Formula, Space group, Theory, Cell volume per atom [Å³/atom]
Rh6AlHf2Sc3, Immm, PBEsol, 15.9